Computed values

DFT (PBEsol) run on CaAu₃Ni₂ (space group P6/mmm, hexagonal), on the lattice of BaAu3Ni2 finished: magnetic moment per atom = 0.06 μ_B/atom
DFT (PBEsol) run on Mn₂Zn₃Al₃ (space group Pmmm, orthorhombic) finished: magnetic moment per atom = 0.59 μ_B/atom
WC run on SnPtNi6 (space group P4/mmm) finished: magnetic moment per atom = 0.24 μ_B/atom
DFT (r2SCAN) run on Co₄Ag₃ (space group R3̄m, rhombohedral), +1.5% uniaxial strain along [11-20] finished: magnetic moment per atom = 1.06 μ_B/atom
mBEEF run on LaMnPtGe₂ (space group I4̄m2, tetragonal) finished: magnetic moment per atom = 0.00 μ_B/atom
MS2 run on CuAl₂GeO₆ (space group P3̄m1, trigonal) finished: magnetic moment per atom = 0.11 μ_B/atom
DFT (r2SCAN) run on FePt6Pd (space group Pmm2), on the lattice of FeCo6Pd finished: magnetic moment per atom = 0.57 μ_B/atom
AM05 run on La₂MnO₄ (space group I4/mmm, tetragonal) finished: magnetic moment per atom = 0.51 μ_B/atom